Computed values

r²SCAN+rVV10 run on In(NMe2)3 adsorbed on α-cristobalite SiO2(101) with 4.9 single silanols per nm², coverage 0.61 per nm², reacted: InC6H20N3 (with H2 from the surface, on O) (remark: this method missed its lab check; counts from the monomer, though the vapour can be largely dimers) finished: reactive adsorption energy from the gas (negative if exothermic) = -3.84 eV
r²SCAN with semicore states run on underdense amorphous InGaZnO4 of density 4.75 g/cm³, O atom (bonded to 1 In, 1 Ga and 1 Zn at 1.84 to 2.14 Å), defect-free, quenched sample 1 (remark: such values missed their lab check; a learned potential made the glass) finished: quadrupole coupling C_Q of ¹⁷O = 4.12 MHz